{"formula": "Ag2 S1 Se2 Sn1", "sg": "Cmc2_1, no. 36", "xc": "r²SCAN+rVV10", "formation energy [eV/atom]": -0.3}
{"formula": "Gd8 O13 Pb1", "sg": "C2/m, no. 12", "xc": "DFT (r2SCAN)", "formation energy [eV/atom]": -3.5}
{"formula": "Ho1 Se2", "sg": "P4/nmm, no. 129", "xc": "DFT (r2SCAN)", "formation energy [eV/atom]": -1.8}
{"formula": "Cd2 Si1 Te4", "sg": "I-4, no. 82", "xc": "r²SCAN+rVV10", "formation energy [eV/atom]": -0.3}
{"formula": "Sc3ZrN", "sg": "P63/mmc", "xc": "DFT (r2SCAN)", "formation energy [eV/atom]": -0.8}
{"formula": "Hf2 Ni1 Pt5", "sg": "Amm2, no. 38", "xc": "DFT (r2SCAN)", "formation energy [eV/atom]": -1.0}
{"formula": "Al14 Rb1 Te2 Th6 Y2", "sg": "R-3m, no. 166", "xc": "DFT (r2SCAN)", "formation energy [eV/atom]": -0.7}
{"formula": "Cs3 S4 Se1", "sg": "P-1, no. 2", "xc": "r²SCAN+rVV10", "formation energy [eV/atom]": -0.9}